formula, space group, functional, result
Cs2TlGaF6, Fm-3m, r2SCAN shifted to the HSE06 gap + spin-orbit coupling, refractive index at long wavelengths 1.63; electronic permittivity 2.64; refractive index at 589 nm 1.65; Abbe number 44; onset of direct absorption at 1 per μm 6.13 eV; calculated onset above band gap 0.42 eV
NaCe2TaO6, P21/c, r2SCAN+U shifted to the HSE06 gap, refractive index at long wavelengths 1.96; electronic permittivity 3.83; refractive index at 589 nm 1.99; birefringence at long wavelengths 0.046; birefringence at 589 nm 0.048; Abbe number 44